Calculations on the reaction N-H* + Ti(OEt)4 → N-Ti(OEt)3* + EtOH (first ligand exchange) on (0001) face of β-Si3N4 bearing 6.0 NH2 and 6.0 NH per 100 Å² (computational cell spanning 1.50 nm^2) with r2SCAN+rVV10 yield a saddle-point distance R(H···O) of the bond formed in the reaction of 1.19 Å, a saddle-point distance R(Ti···N) of the bond formed in the reaction of 2.06 Å, a TS bond length of the scissile N-H bond of 1.31 Å, a TS bond length of the scissile Ti-O bond of 2.21 Å and a TS imaginary frequency (lower bound) of 902 cm-1.
Calculations on an O vacancy with 2 N in place of 2 O beside it near the interface of amorphous HfO2 on amorphous SiO2 (1.2 angstroms inside the HfO2 (amorphous) from interface 1) with r2SCAN (remark: one site in one model; involves a charge at which two N have bonded as N2 or its anion; the defect moves or rebonds away from this site; an unsure charge correction; the same calculation in HSE06 missed its lab check) yield a (+6/+5) charge transition level above the a-HfO2 VBM of 0.90 eV.
With r2SCAN, we obtain for the (N(O)–Sc(Mg)) defect complex in MgO (lowest-energy configuration for each charge state) (remark: the pair may not be bound; not checked against measurements) a relaxation volume ΔV_rel of the +2 charge state, Fermi energy at the valence band edge of 10.5 Å^3 and a relaxation volume ΔV_rel of the +2 charge state, Fermi energy at the conduction band edge of 30.1 Å^3.
Calculations on Lu-substituted polar orthorhombic ZrO2 with Lu on 6.25% of cation sites and 1.56% of the O sites vacant to compensate it ((111)-oriented film at -2% epitaxial strain, biaxial, one Zr30Lu2O63 special quasirandom structure, uniform switching in which polar layers become spacers and vice versa) with LDA (remark: the same calculation in r2SCAN+rVV10 missed its lab check; real films switch at far lower fields) yield an intrinsic coercive field for forward switching, from the steepest slope of the energy path of 11.4 MV/cm and an intrinsic coercive field from the maximum slope of the switching path, backward of 8.9 MV/cm.
With HSE06, we obtain for the point defect B(i) in OZn (charge state +3) (remark: rough, as an atom is too loosely held to be harmonic) a longitudinal spring constant between boron and its nearest oxygen atom among the neighbors of its relaxed and initial positions of 24.6 eV/Å², a longitudinal force constant between B and each of the 2nd to 3rd nearest O atoms neighboring it or its starting site of 22.6 eV/Å², a longitudinal spring constant between boron and its nearest zinc atom among the neighbors of its relaxed and initial positions of 5.4 eV/Å², a B–Zn bond-stretching force constant k (2nd closest Zn among the neighbours of B and of its original site) of 4.5 eV/Å² and a k_stretch(B–Zn) for the 3rd closest Zn to B among those adjacent to it or to its initial site of 3.6 eV/Å².
With optB88-vdW//rev-vdW-DF2, we obtain for the reaction RhCl(PF3)2* → Rh(PF3)2* + Cl* on Rh(211) precovered with 5.6 Cl per nm² (1.78 nm² cell) (remark: the same calculation in rev-vdW-DF2 missed its lab check on clean surfaces' barriers; a bond is so stretched that an adsorbate may be little more than its pieces; an adsorbed state may be short-lived; it may split as it lands; the saddle has no imaginary mode on a rigid slab) an activation energy (Ea) relative to the adsorbed reactant state of 0.22 eV.
With r2SCAN+rVV10, we obtain for the reaction S-S + NH3 → S-NH2 + H-S of one molecule with one S-S bond in glassy GeS2 (at one 2.06 Å bond picked as typical, with the attacked S bonded to 2 S, and the leaving S to 1 S and 1 Ge at an angle of 96° to the bond) (remark: a learned potential made the glass) a ZPE(pre-reaction complex) − ZPE(free molecule) − ZPE(empty glass) of 0.08 eV, a ZPE correction to the TS energy (relative to the gas-phase molecule and the empty glass) of -0.03 eV and a ΔZPE of reaction (vs. free molecule + bare glass) of 0.03 eV.
Calculations on an N atom (bonded to 4 Ga at 1.95 to 2.00 Å; 3.1 Å from the defect's centre; 6.2 Å into the GaN from the interface at the N face (000-1) of GaN) at an N vacancy (charge 0; spin moment 1 μB; 6.2 Å into the GaN from the interface at the N face (000-1) of GaN) in a stack of Al0.25Ga0.75N/GaN(0001) with the Al0.25Ga0.75N coherently strained to the substrate with r2SCAN ΔSCF on HSE06 geometries (remark: atoms' shifts narrowly missed their lab check; one small model of the interface; the alloy is an ordered stand-in; the mean of any spin-split line) yield a ΔEB(N 1s) relative to the same atom in the defect-free system of 0.00 eV.